Calculated properties

r2SCAN meta-GGA gives a free-standing 1.19 nm thick (111) film of Au (space group Fm-3m) (5 atomic layers, with 6.8 H atoms/nm² adsorbed in an ordered layer on the top face) (remark: the adsorbed layer is unstable against desorbing as molecules) a relaxed interlayer spacing (layers 1 and 2 from the top) of 2.492 Å, a relaxed interlayer spacing (layers 2 and 3 from the top) of 2.381 Å and a relaxed interlayer spacing (layers 3 and 4 from the top) of 2.370 Å.

r2SCAN+rVV10 gives the band of the in-plane vibration of H bonded to three Mo (mixed with the up-and-down vibration of H bonded to three Mo; the higher in wavenumber of 2 such; 2 modes per cell) at the reacting site after the step H2 → H* + H* (H2 dissociates at a bond to H) on Mo(110) covered by half a monolayer of O in 3-fold hollow sites with (2×1) periodicity (1.1 nm² per periodic cell) (remark: such values missed their lab check in r2SCAN+rVV10; the product may have lower forms) a harmonic wavenumber of the band's lowest mode of 826 cm-1 and a harmonic wavenumber of the band's highest mode of 858 cm-1.

HSE06 hybrid DFT gives N_Si near the SiO2/Si(001) interface (d = 1.4 Å into Si from interface 2, 4 bonded Si neighbours) (remark: one site in one model; shallow levels aren't counted) a stable charge with the Fermi level at the VBM of Si of 1 e and a stable charge with the Fermi level at the CBM of Si of -1 e.

PBEsol on HSE06 geometries predicts that Li on Mg's site next to Sc on Mg's site in MgO (space group Fm-3m) (charge +1, spin 1/2, about Cs symmetry, nucleus: Mg with 6 O at 2.01 to 2.21 Å, 2.21 Å from the atom with the most spin) (remark: HSE06, which gave the structure, may spread the hole too far; the isotropic part lacks core polarization) has an isotropic ²⁵Mg hyperfine coupling a of 2.30 MHz and an axial ²⁵Mg hyperfine coupling b (A∥ = a + 2b) of -0.34 MHz.

DD-PBE0 on HSE06 geometries predicts that the Zr–Si complex (Zr_{Y}–Si_{Y}) in cubic yttrium oxide (space group Ia-3) (charge +1, spin 1/2, on the Y site with 6 O at a mean 2.28 Å and the Y site with 6 O at a mean 2.28 Å, about C1 symmetry, nucleus: Y with 6 O at 2.21 to 2.66 Å, 3.98 Å from the atom with the most spin) (remark: this charge is never the stable one) has a net spin on the atom (in its Voronoi cell) of 0.124 electrons.

RPBE//rev-vdW-DF2 predicts that the reaction cyclo[C(CH)CCCHCH(O)]* → cyclo[C(CH)CCCCH(O)]* + H* on Ir(100) (remark: not checked against measurements) has a reaction energy (each species adsorbed separately) of 0.48 eV.

r2SCAN+rVV10//rev-vdW-DF2 predicts that CCHCHCCHC* dissociation into CHCCHCHC* and C* on Mo/Si-terminated t-MoSi2(110) (remark: the same calculation in rev-vdW-DF2 missed its lab check) has an activation barrier from the adsorbed reactant of 1.74 eV.

r2SCAN with semicore states predicts that an O atom (bonded to 3 In at 2.12 to 2.18 Å) in amorphous indium-gallium oxide (2:1 In:Ga) (no defects, quench #8) (remark: such values missed their lab check; a learned potential made the glass; the sign means little, as η is near 1) has a quadrupole coupling C_Q of ¹⁷O of -4.83 MHz.

DD-RSH-CAM predicts that a Si interstitial in rhombohedral bismuth selenide (remark: a lower state may be missing; this method missed its lab check) has a highest stable charge of 4 e and a lowest stable charge of 0.00 e.

HSE06 hybrid DFT predicts that interstitial H in a-HfO2/a-SiO2 with 1.7 per nm² of excess O, between TiN(001) electrodes (8.5 Å from the electrode's outer plane at interface 1 (with the amorphous HfO2) and 3.7 Å from the boundary between the oxides, in the amorphous HfO2, 8.6×10¹³ per cm²) (remark: one site in one model; includes a wider rearrangement of the stack; a lone defect's would differ; only one void was searched; not checked against measurements) has a formation energy at the electrode's Fermi level (against H2 molecules) of -0.26 eV.

r2SCAN+rVV10//rev-vdW-DF2 gives solid Hf(C5Me5)2H2 (molecular crystal, P21212 symmetry, 8 formula units per primitive cell, putative structure isotypic with the Zr analogue) (remark: the same calculation in rev-vdW-DF2 missed its lab check on differences between like compounds) a static sublimation energy (no vibrations) of 126.9 kJ/mol and a sublimation enthalpy at 298 K (estimated as the static energy minus 2RT) of 122.0 kJ/mol.

HSE06 on r2SCAN geometries gives a Zn atom (bonded to 3 O; to 4 O without the defect; 3.42 Å from the defect) at an O vacancy with one H 3.6 Å away (charge -1; as H on metal; the missing O was bonded to 1 In and 3 Zn; the metals nearest to the vacant site are In at 2.0 Å, Zn at 2.1 Å, In at 2.4 Å, In at 2.6 Å and Zn at 3.1 Å) in amorphous indium-zinc oxide (1:1 In:Zn) (remark: such values missed their lab check; a learned potential made the glass; it may ionize in a larger cell; metals trap two of the electrons, and in HSE06 such forms are almost never as stable as charge +1) a quadrupole coupling C_Q of ⁶⁷Zn of 51.6 MHz.

HSE06-D3(BJ)//r2SCAN+rVV10 with a ωB97M-V cluster correction predicts that the etch step (*Si)SiH3 → *SiH + SiH2(g) (SiH2 leaving; once the site has reacted with 2 H2) on H-terminated Si0.5Ge0.5(100)-(2×1) with one H per dimer atom (Si centre, initial d(Si–H) = 1.48, 1.48, 1.49 Å, d(Si–Si) = 2.35 Å, breaking the bonds initially 1.48 and 2.35 Å long, 1.22 nm² cell) (remark: r2SCAN+rVV10 missed its lab check on barriers; one random arrangement of the alloy; the products lie above the transition state; the saddle covers only part of the step) has an activation barrier of 1.79 eV and an overall barrier (largest rise from any state to a later one, desorption included) of 2.54 eV.

optB86b-vdW gives a 5-layer stack of H-MoTe2 in AbA BcB CaC AbA CaC stacking (sites lettered from the bottom, anions in capitals) (remark: not checked against measurements) a lattice constant (fixed at the lone layer's) of 3.518 Å, an electrostatic potential step (vacuum above minus below) of -115.1 mV and an out-of-plane 2D polarization (positive upward) of -1.019 pC/m.

RPBE ΔSCF on r2SCAN+rVV10 geometries predicts that a Si atom (bonded to O and 3 C) of intact adsorbed SiMe3(OMe) on clean, distorted cubic TaN(100) surface (surface concentration Γ = 0.65 nm⁻²) (remark: not checked against measurements; the thin slab distorts; the surface is metastable, as it has a lower form; the slab is probably too thin, so it may be 0.4 eV off; at best metastable, as a reacted form is lower; the hole is probably overscreened in this small cell) has a core-level Si 2p3/2 binding-energy shift (relative to Si bonded to O and 3 C in gaseous SiMe3(OMe), after adding the adsorbate-free surface's work function) of -0.35 eV.

HSE06 on r2SCAN geometries predicts that a Zn atom (bonded to 4 O; 2.34 Å from the defect) at interstitial H (charge +1; as a hydroxyl; nearest metals Zn at 2.3 Å, Zn at 2.4 Å, In at 2.5 Å, Zn at 2.5 Å and Zn at 2.6 Å) in amorphous indium-zinc oxide (1:2 In:Zn) (remark: such values missed their lab check; a learned potential made the glass) has a quadrupole coupling C_Q of ⁶⁷Zn of -13.6 MHz.

r2SCAN meta-GGA predicts that an O atom (neighbours Ga at 1.82 Å (which has 4 O), Ga at 1.85 Å (4 O), In at 2.30 Å (4 O); 3.62 Å from the defect) at an O vacancy (charge 0; the missing O was bonded to 1 In and 3 Ga; nearest metals Ga at 1.4 Å, In at 2.0 Å, Ga at 2.3 Å, Ga at 2.6 Å and Ga at 3.5 Å) in In-Ga-Zn oxide (amorphous, 1:2:1 metal atomic ratio) (remark: such values missed their lab check; a learned potential made the glass) has a quadrupole coupling C_Q of ¹⁷O of 5.78 MHz and a field-gradient asymmetry η of 0.72.

r2SCAN-D4/SMD//B3LYP-D4 gives the aqueous etching reaction in which HF acts with HCl to split the Si–N bond of Si(NHSiH3)(NH2)2-NH2 (a model cluster for Si3N4) (extra explicit H2O: 3, etchant: 1 mol/L, preassociated, mechanism: associative) (remark: this method missed its lab check) a Gibbs energy of the third transition state relative to the separated reactants (2 H transfers, 25 °C) of -86.3 kJ/mol, a Gibbs energy of the fifth intermediate relative to the separated reactants (adduct, 25 °C) of -90.4 kJ/mol, a Gibbs energy of the fourth transition state relative to the separated reactants (Si-F forms, 25 °C) of -73.1 kJ/mol, a Gibbs energy of the sixth intermediate relative to the separated reactants (adduct, 25 °C) of -152.5 kJ/mol, a Gibbs energy of the fifth transition state relative to the separated reactants (Si-N breaks, 25 °C) of -120.6 kJ/mol and a Gibbs energy of the product complex relative to the separated reactants (25 °C) of -152.8 kJ/mol.

transition-state theory on RPBE//r2SCAN+rVV10 gives the etch step *TiF + HCl(g) → *TiF-Cl + H (on 1 O) (HCl splitting its H-Cl bond) on fluorinated rutile TiO2(110), with 5.2 terminal F and 5.2 bridging F per nm² (1.15 nm² cell) (remark: not checked against measurements; sensitive to the slab's thickness; the surface is metastable, as it has a lower form) a log10 of the rate of crossing the barrier in s⁻¹ (from the gas at 1 Torr, per free site, 25 °C) of -26.6, a log10 of the rate of crossing the barrier in s⁻¹ (from the gas at 1 Torr, per free site, 250 °C) of -14.2 and a log10 of the rate of crossing the barrier in s⁻¹ (from the gas at 1 Torr, per free site, 600 °C) of -7.5.

r2SCAN with semicore states predicts that a Zn atom (bonded to 4 O at 1.90 to 2.20 Å) in amorphous gallium-zinc oxide (1:5 Ga:Zn) (no defects, quench #7) (remark: such values missed their lab check; a learned potential made the glass) has a quadrupole coupling C_Q of ⁶⁷Zn of -34.3 MHz.

r2SCAN meta-GGA gives an O atom (bonded to 2 In and 1 Ga; 3.72 Å from the defect) at an O vacancy (charge 0; the missing O was bonded to 1 In and 2 Ga; nearest metals In at 1.7 Å, Ga at 1.8 Å, Ga at 2.8 Å, Ga at 3.1 Å and In at 3.3 Å) in amorphous indium-gallium oxide (1:2 In:Ga) (remark: such values missed their lab check; a learned potential made the glass; includes a lasting rearrangement of the glass) a quadrupole coupling C_Q of ¹⁷O of 5.86 MHz and a field-gradient asymmetry η of 0.28.

r2SCAN+rVV10 gives the etch step (*Si)(*SiH)2SiBr + HBr(g) → (*SiH)2SiBr2 + *SiH (HBr breaking the Si-Si back bond) on Si(110) with a single hydrogen atom chemisorbed on each first-layer silicon atom (A_cell = 1.25 nm²) (remark: not checked against measurements) an adsorption energy before reaction (negative if bound) of -0.21 eV and a reaction energy (from the separated reactants to the product) of -0.43 eV.

PBEsol on r2SCAN+rVV10 geometries gives a wurtzite AlN(0001) capacitor with short-circuited Pd(001) electrodes (single-domain film of 8 cation layers, abrupt interfaces, fcc-Pd coherently strained to the film) (remark: the same calculation in r2SCAN+rVV10 missed its lab check; includes any change in the interface's bonding) a change in the electron barrier on polarization switching (pointing away from the electrode minus toward it) of 0.45 eV.

DD-RSH-CAM gives Se on N's site in Al7BN8 (space group Cm) (an ordered alloy, on the 2a site with 1 B + 3 Al neighbours at a mean 1.83 Å) (remark: this charge state isn't settled) a distance from the Se atom to its nearest neighbour, B (charge +1) of 2.08 Å, a displacement of the Se atom from the lattice site (charge +1) of 0.07 Å, a distance from the Se atom to its nearest neighbour, B (charge -1) of 2.07 Å and a displacement of the Se atom from the lattice site (charge -1) of 0.02 Å.